DFT results

[DFT (r2SCAN)] BaPbHgO2I2 in Cm: mean distance from the I site to its first shell of neighbours = 3.848 Å
[DFT (PBEsol)] CsBrI6 in C2/m: mean distance from the I site to its first shell of neighbours = 2.771 Å